Computed values

According to r2SCAN+D4, monoclinic Bi₂OS₂ (C2/m) has a net magnetization of 0.0 μ_B/atom. According to r2SCAN+rVV10 with independent particles and HSE06's gap, monoclinic AuCu₂K₃As₂ (C2/m) has a high-frequency dielectric constant ε∞ in the independent-particle approximation of 7.83, a difference in optical absorption threshold between polarizations of 0.91 eV, a theoretical maximum solar cell efficiency for a film 500 nm thick of 26.9 % and an absorption coefficient at 589 nm of 6.75 per μm. At the hybrid DFT (HSE06) level, β-HfNBr (R-3m) shows a calculated energy band gap of 2.8 eV. At the DFT (r2SCAN) level, triclinic Mo₃O₉·H₂O (P1) shows an average volume per atom of 12 Å³/atom. According to DFT (PBEsol), orthorhombic CuZrP (Pnma) has an enthalpy of formation of -0.9 eV per atom. According to r2SCAN+rVV10, cubic PdSbTe (P2₁3) has a calculated energy band gap of 0.0 eV. Experiment gives PdSbTe (cobaltite type) a band gap of 0 eV (a metal, no gap). At the r2SCAN+rVV10 level, trigonal Y₂PI₂ (P-3m1) shows an average volume per atom of 31 Å³/atom. At the DFT (PBEsol) level, tetragonal Co₂LaGe₂ (I4/mmm) shows a D_calc of 8.07 g/cm3 and a N(EF) of 0.75 per eV per atom. According to DFT (PBE), hexagonal Tc₃MoZr₂ (P6₃/mmc) has an average volume per atom of 18 Å³/atom. According to DFT (r2SCAN), monoclinic Nb₂Cs₂OSe₅ (P2₁) has an electronic part of the relative permittivity at the r²SCAN level of 5.55. At the r2SCAN with independent particles and rev-vdW-DF2's gap, where absorption reaches 1 per μm level, monoclinic InSe (C2/m) (remark: by direct transitions alone, 0.40 eV above the indirect gap) shows an optical absorption edge taken at α = 1 μm⁻¹ of 1.02 eV. According to rev-vdW-DF2, 2H-MoTe2 (P63/mmc) has a D_calc of 7.66 g/cm3 and an energy relative to competing phases of -77 meV per atom. As measured, it has a density of 7.7 g/cm³. According to r2SCAN+rVV10, monoclinic NbOCl₂ (C2) has an electron Fröhlich coupling constant α of 2.35, an Eb of the large electron polaron of 117.7 meV, a Fröhlich coupling constant for holes of 9.07, a mode-averaged longitudinal polar-optical phonon energy of 53 meV and a static dielectric constant ε0 in the Fröhlich polaron model of 12.8. According to a switching path (energies and Berry phases in r2SCAN), orthorhombic CaBrCl (Pca2₁) has an ideal switching field of 11.3 MV/cm. According to r2SCAN+rVV10, orthorhombic TlF (Pbcm) has a D_calc of 9.07 g/cm3, an energy relative to competing phases of -239 meV per atom and a cohesive energy of 3.51 eV per atom. When TlF (Pbcm) is measured, the density is 8.23 g/cm³ (277 K) and the cohesive energy is 582 kJ/mol (heats of formation). At the r2SCAN+rVV10 level, cubic BaBrCl (F-43m) shows a calculated energy band gap of 5.6 eV.